surface-bound Al(CH2CHCH2)(CH3)2 on aluminum-terminated NiAl(100) was studied in optB88-vdW//rev-vdW-DF2 (remark: the same calculation in rev-vdW-DF2 missed its lab check on binding energies), where its harmonic free energy of adsorption at 10 Pa (200 °C) equals -1.28 eV, its harmonic free energy of adsorption at 10 Pa (300 °C) equals -0.97 eV and its harmonic free energy of adsorption at 10 Pa (400 °C) equals -0.66 eV.
Within rev-vdW-DF2, Ti(CH3CH(CH3)O)4 adsorbed on Si-terminated C54-TiSi2(111) (remark: this method missed its lab check on binding energies) is found to have a harmonic free energy of adsorption at 10 Pa (200 °C) of -0.23 eV, a harmonic free energy of adsorption at 10 Pa (300 °C) of 0.12 eV and a harmonic free energy of adsorption at 10 Pa (400 °C) of 0.46 eV.